Simulation summary

bare AlN(10-10), recoil ejection of N from the surface, kick along the outward normal to the N atom, which has 3 N-Al bonds to the surface and is outermost, 0.93 nm² cell at 0 K by DFT (r2SCAN) → mean length of its N-Al bonds to the surface (before the kick) 1.80 Å, q(N) of the kicked atom (Bader partitioning, before recoil) -2.31 e, average Bader charge on the bonded Al neighbours prior to recoil 2.37 e